Simulation summary

a 3-atom W cluster on Mo(110), with half a layer of O in threefold hollows (2×1) (lowest form found, including any reaction with the surface) was studied in r2SCAN+rVV10 (remark: it reacts with the surface, and a lower structure may well be missing), where its shortest W-W distance within the cluster equals 2.91 Å, its shortest distance to a surface O atom equals 1.82 Å, its net Bader charge on the cluster equals 3.03 e, its net Hirshfeld spin moment on the cluster equals 0.0 μB and its adhesion energy against the free cluster frozen in this shape (positive if bound) equals 17.78 eV. Within r2SCAN+rVV10, W4 cluster adsorbed on clean IrO2(110) (most stable structure that is 3D or stands on the surface) (remark: may include a change of the surface itself; the thin slab distorts) is found to have a shortest W-W distance within the cluster of 2.39 Å, a shortest distance to a surface O atom of 1.93 Å, a net Bader charge on the cluster of 3.82 e, a net Hirshfeld spin moment on the cluster of 0.0 μB and an adhesion energy against the free cluster frozen in this shape (positive if bound) of 17.58 eV.